crystal  space group  case  functional  remark  density of states within about 0.2 eV of the Fermi level [states/eV per atom]
AgIn6Sn  P4/mmm  -  r2SCAN+D3(BJ)  doubtful  0.447
Sc2Au2Cd3  R-3m, no. 166  -3.6% (0001) biaxial strain  MS-B86bl  -  0.463